Calculated properties

formula  symmetry  case  functional  result
RuNiPt2  P4/mmm  -  PBEsol  energy of formation 0.06 eV/atom
ordered Zr0.5Ti0.5Te2  -  two-dimensional (2D) nanosheet, -0.75% biaxial strain in its plane  PBEsol  mean distance to the nearest neighbour 2.781 Å; height between the outermost atoms 3.651 Å; shortest distance from Te to its first shell of neighbours 2.764 Å; longest distance from Te to its first shell of neighbours 2.854 Å